At the r²SCAN+rVV10 level, MgAgPS4 in Pna21 shows a formation energy of -0.64 eV/atom.

At the r2SCAN meta-GGA level, Sn2ZnCdO6 in R3 shows a density of 7.16 g/cm³, an energy above competing phases of 40 meV/atom and a cohesive energy of 4.28 eV/atom.